Simulation summary

According to PBEsol, V on Cu's site at the 1/2⟨110⟩ edge dislocation in Cu in Fm-3m (Burgers vector 1/2⟨110⟩, line along ⟨112⟩, glide plane (111), one defect per 8.7 Å of line) has a distance from V to its nearest atom (at the core) of 2.47 Å, a Löwdin charge of V (at the core) of -0.05 e, a Hirshfeld moment of V (at the core) of 1.47 μB, a distance of its best site from the core's centre of 4.3 Å and an excess Voronoi volume of its best site in the clean core of 5.9 %.

At the PBEsol level, V on Mo's site at the 1/2⟨111⟩ edge dislocation in Mo in Im-3m (Burgers vector 1/2⟨111⟩, line along ⟨112⟩, glide plane (110), one defect per 7.7 Å of line) shows a distance from V to its nearest atom (at the core) of 2.38 Å, a Löwdin charge of V (at the core) of 0.27 e, a distance of its best site from the core's centre of 0.9 Å and an excess Voronoi volume of its best site in the clean core of -3.4 %.

According to r²SCAN, V on Si's site at the C core of the basal 30° Shockley partial in SiC in P63mc (4H polytype, Burgers vector 1/3⟨1-100⟩, line along ⟨11-20⟩, glide plane (0001), core structure: glide set, with its core atoms paired along the line, one defect per 12.3 Å of line) has a distance from V to its nearest atom (in the bulk, charge 0) of 1.96 Å, a Löwdin charge of V (in the bulk, charge 0) of 1.13 e, a Hirshfeld moment of V (in the bulk, charge 0) of 0.92 μB and a relaxation volume (in the bulk, charge 0) of 3.9 Å³.

At the PBEsol level, substitutional V on the Ru site at a prismatic ⟨a⟩ edge dislocation in Ru in P6₃/mmc (1/3⟨11-20⟩(11̄00) slip system, line direction ξ = [0001], 1 defect per 8.5 Å of line length) shows a distance from V to its nearest atom (in the bulk) of 2.62 Å and a Löwdin charge of V (in the bulk) of 0.35 e.